Simulation summary

| Crystal | System | Method | Remark | Transition level above valence band of 4H-SiC (+2/0) [eV] | Transition level below conduction band of 4H-SiC (+2/0) [eV] | Transition level above valence band of amorphous SiO2 (+2/0) [eV] | Transition level below conduction band of amorphous SiO2 (+2/0) [eV] |
|---|---|---|---|---|---|---|---|
| an O vacancy near the interface of SiO2 on the polar faces of 4H-SiC (model 3) | 5.2 Å into the amorphous SiO2 from interface 2, the C face, (000-1), of 4H-SiC against SiO2, at a site bonded to 2 Si | DFT-HSE06 | one site in one model; not converged with the cell's size; this method missed its lab check | 0.65 | 2.49 | 3.14 | 4.33 |